First-principles data

G0W0@ωB97X-D3(BJ)//ωB97X-D3(BJ) run on gaseous FeMe2, name: dimethyliron (remark: not checked against measurements) finished: binding energy of occupied level 7 counted down from the HOMO, degenerate levels counted once = 13.3 eV, binding energy of occupied level 8 counted down from the HOMO, degenerate levels counted once = 13.4 eV, binding energy of occupied level 9 counted down from the HOMO, degenerate levels counted once = 13.7 eV, binding energy of occupied level 10 counted down from the HOMO, degenerate levels counted once = 14.3 eV, binding energy of occupied level 11 counted down from the HOMO, degenerate levels counted once = 21.4 eV
G0W0@ωB97X-D3(BJ)//ωB97X-D3(BJ) run on gaseous SiCl3Br, name: bromotrichlorosilane finished: binding energy of occupied level 7 counted down from the HOMO, degenerate levels counted once = 18.1 eV